Calculated properties

When SrAgZnF6 (C2/c) is calculated with r2SCAN, the elastic constant (C11) is 92.7 GPa, the elastic constant (C12) is 54.9 GPa, the elastic constant (C13) is 52.5 GPa, the elastic constant (C22) is 108 GPa, the elastic constant (C23) is 54.2 GPa and the elastic constant (C33) is 64.8 GPa.

When triclinic C8H16Au2N8Pt (P-1) is calculated with r2SCAN+rVV10, the elastic constant (C24) is -3.3 GPa, the elastic constant (C25) is 0.2 GPa, the elastic constant (C26) is -7.7 GPa, the elastic constant (C34) is 1.4 GPa, the elastic constant (C35) is 2.2 GPa and the elastic constant (C36) is 2.0 GPa.

When triclinic ZnCN3H6I3 (P1) is calculated with r2SCAN+rVV10, the elastic constant (C11) is 26.5 GPa, the elastic constant (C12) is 7.9 GPa, the elastic constant (C13) is 8.1 GPa, the elastic constant (C22) is 19.5 GPa, the elastic constant (C23) is 13.3 GPa and the elastic constant (C33) is 17.8 GPa.

When tetragonal Ir2TiScCa (I-4m2) is calculated with r2SCAN, the elastic constant (C11) is 145 GPa, the elastic constant (C12) is 99.7 GPa, the elastic constant (C13) is 95.0 GPa, the elastic constant (C33) is 211 GPa, the elastic constant (C44) is 30.7 GPa and the elastic constant (C66) is 60.4 GPa.

We ran r2SCAN on tetragonal IrNi2MgB (P4/mmm) and found that its elastic constant (C11) is 348 GPa, its elastic constant (C12) is 87.8 GPa, its elastic constant (C13) is 88.1 GPa, its elastic constant (C33) is 497 GPa, its elastic constant (C44) is 70.3 GPa and its elastic constant (C66) is 56.3 GPa.

We ran r2SCAN on rhombohedral RhSrF6 (R-3) and found that its elastic constant (C15) is -1.4 GPa.

When Mg6In2N (Fm-3m) is calculated with r2SCAN, the elastic constant (C11) is 68.9 GPa, the elastic constant (C12) is 48.5 GPa and the elastic constant (C44) is 40.4 GPa.

We ran r2SCAN on tetragonal ZnCo2Zr3 (P4/mmm) and found that its elastic constant (C11) is 203 GPa, its elastic constant (C12) is 85.6 GPa, its elastic constant (C13) is 92.3 GPa, its elastic constant (C33) is 184 GPa, its elastic constant (C44) is 63.8 GPa and its elastic constant (C66) is 71.6 GPa.